Simulation summary

According to HSE06, neutral H at an interstitial site (Hᵢ) in CoI₃ (C2/m) (32-atom cell, I-rich) (remark: doubtful: it includes the strain energy of another functional's geometry) has a ΔE_f of 0.80 eV.
According to PBEsol, neutral N at an interstitial site (Nᵢ) in ordered Hf₀.₅Zr₀.₅As₀.₅P₀.₅ (R3m) (28-atom cell, from the pure elements) (remark: doubtful: two programs disagree under PBEsol) has a ΔE_f of 0.55 eV.